Crystal  System  Theory  Remark  Average initial-state O 1s core-level binding energy shift relative to the same atoms in the defect-free structure [eV]
amorphous In-Ga mixed oxide with a molar In-to-Ga ratio of 1:5  11 O atoms (those within 4 Å of the defect) at interstitial H (charge -1; as H on metal; nearest metals In at 1.7 Å, Ga at 2.3 Å, Ga at 2.7 Å, Ga at 2.9 Å and Ga at 3.0 Å)  DFT (r2SCAN)  not checked against measurements; a learned potential made the glass; usually not the lowest form at this charge; includes a lasting rearrangement of the glass; without the cell's charged background, about 0.2 eV higher per unit of positive charge  -0.03
amorphous Ga-Zn oxide (Ga:Zn = 1:2)  14 O atoms (those within 4 Å of the defect) at an O vacancy (charge +2; the missing O was bonded to 4 Zn; nearest metals Zn at 2.2 Å, Zn at 2.6 Å, Zn at 2.8 Å, Ga at 3.1 Å and Zn at 3.3 Å)  DFT (r2SCAN)  not checked against measurements; a learned potential made the glass; includes a lasting rearrangement of the glass; without the cell's charged background, about 0.2 eV higher per unit of positive charge  0.09